DFT results

Mo2SbS2 (space group P21/m), r2SCAN structure, axes b < a < c by r²SCAN + Boltzmann transport with a constant relaxation time (remark: this method missed its lab check on Hall coefficients for a constant mean free path; so anisotropic that a polycrystal's value can lie far from the mean) => ordinary weak-field Hall coefficient at 295 K (negative if electron-like) (averaged over directions) 1.90 ×10⁻¹⁰ m³/C
Mo (space group No. 229), P interstitial, under 1 bar each of PH3 and H2, if no compound forms by RPBE on rescaled r²SCAN geometries (remark: not checked against measurements) => log10 of the solubility in P atoms per host atom (100 °C) -49.9, log10 of the solubility in P atoms per host atom (400 °C) -27.3, log10 of the solubility in P atoms per host atom (800 °C) -16.7
gaseous ZnCl(OEt), name: chloro(ethoxo)zinc by B2GP-PLYP-D3(BJ)//ωB97X-D3(BJ) (remark: not checked against measurements) => vertical ionization energy 10.01 eV, adiabatic ionization energy 9.63 eV, adiabatic electron affinity 0.75 eV, anion vertical detachment energy 2.12 eV
S–La pair (neutral atoms, isolated), lowest electronic state found, relative to the separate atoms by scalar-relativistic Hartree-Fock (remark: not checked against measurements) => interaction energy (1.2 Å apart) 78.62 eV, interaction energy (1.3 Å apart) 52.63 eV, interaction energy (1.4 Å apart) 34.90 eV, interaction energy (1.5 Å apart) 22.33 eV, interaction energy (1.6 Å apart) 13.61 eV, interaction energy (1.8 Å apart) 3.475 eV